Computed values

| Compound | Space group | measured | Functional | Remark | Result |
|---|---|---|---|---|---|
| orthorhombic BaI2(100)/trigonal SrSb2O6(10-12) | - | - | r2SCAN+rVV10 with HSE06 band edges | - | valence offset (film less substrate) 3.63 eV; conduction offset (film less substrate) 2.67 eV |
| cubic BAs(111)B covered by monoclinic PbTi3O7(001) | - | - | r2SCAN+rVV10 | - | work of separation 1.50 J/m²; shortest distance across 1.36 Å; interface dipole -2.03 eV |
| B-type Sc2O3 | C2/m, #12 | Sc2O3 (Ia-3): formation enthalpy = -1908 kJ/mol | r²SCAN | - | energy of formation -3.79 eV per atom |
| In0.125Al0.875N/Al0.875Ga0.125N on AlN(10−10) | - | - | HSE06 + SOC | this method failed a lab check: barrier for holes | hole barrier from the first layer into the second 0.110 eV |
| tetragonal Ca2ZnN2(001)/cubic GaAs(100) | - | - | r2SCAN+rVV10 with HSE06 band edges | - | valence offset (film less substrate) -0.587 eV; conduction offset (film less substrate) -0.294 eV |
| Ga0.5In0.5P/In0.125Al0.125Ga0.75As0.125P0.875 heterojunction on a (001) GaAs substrate | - | - | HSE06 + SOC | - | electron barrier from the first layer into the second -0.00916 eV; hole barrier from the first layer into the second -0.114 eV; calculated first layer's gap 1.94 eV; calculated second layer's gap 1.82 eV |
| hexagonal MoSe2(0001) covered by matlockite-type BaHCl(001) | - | - | r2SCAN+rVV10 | - | work of separation 0.237 J/m²; shortest distance across 3.31 Å; interface dipole 0.134 eV |
| a-Hf0.6Ga0.4O1.8/4H-SiC interface | - | - | r2SCAN with hybrid band edges | a learned potential made the glass | hole barrier 2.35 eV |
| orthorhombic BaPdS2(110)/cubic BaSnO3(110) | - | - | r2SCAN+rVV10 with HSE06 band edges | - | valence offset (film less substrate) 2.50 eV; conduction offset (film less substrate) 1.12 eV |
| R-3m Sb2Te3(0001) on F-43m GaSb(111)A | - | - | r2SCAN+rVV10 | - | work of separation 0.537 J/m²; shortest distance across 2.76 Å; interface dipole 0.0572 eV |
| hexagonal GaN(0001)A/orthorhombic Ca2SnO4(010) | - | - | r2SCAN+rVV10 with HSE06 band edges | - | valence offset (film less substrate) 1.05 eV; conduction offset (film less substrate) -0.221 eV |
| B1 KF(100) covered by cubic ZnTe(100) | - | - | r2SCAN+rVV10 | - | work of separation 0.385 J/m²; shortest distance across 2.02 Å; interface dipole 2.81 eV |
| Pm-3m BaSnO3(110) on Fd-3m Ge(110), fit 2 | - | - | r2SCAN+rVV10 with HSE06 band edges | - | valence offset (film less substrate) -3.08 eV; conduction offset (film less substrate) -1.17 eV |
| hexagonal WC(11-20) covered by cubic SrPd2(111) | - | - | r2SCAN+rVV10 | - | work of separation 2.99 J/m²; shortest distance across 2.05 Å; contact potential -2.00 eV |
| I-42m Cu2HgGeS4(110) on R-3m RbLaSe2(10-14) | - | - | r2SCAN+rVV10 | - | work of separation 0.511 J/m²; shortest distance across 2.35 Å; interface dipole 1.32 eV |
| cubic Ge(100) covered by trirutile MgSb2O6(100) | - | - | r2SCAN+rVV10 | - | work of separation 1.82 J/m²; shortest distance across 1.68 Å; interface dipole 2.48 eV |